Calculated properties

Crystal; Space group; Case; Method; Remark; Result
VSSe; P63mc; sheet, 1 layer; MS2; doubtful; theoretical Eg 0.00 eV
ordered Al0.5In0.5GaO3; Cm; -; SevenNet-l3i5 (machine-learned potential); -; ΔHf -1.97 eV atom⁻¹
K1 O3 Rb1 Sn2; R-3m; -; WC; doubtful: it includes the strain energy of another functional's geometry; mixing energy relative to K2Sn2O3 and Rb2Sn2O3 in the R-3m structure 3.263 meV atom⁻¹
Cu2ZnSnS2Se2; Fmm2; -; r2SCAN+rVV10; -; theoretical E_LUMO − E_HOMO 0.119 eV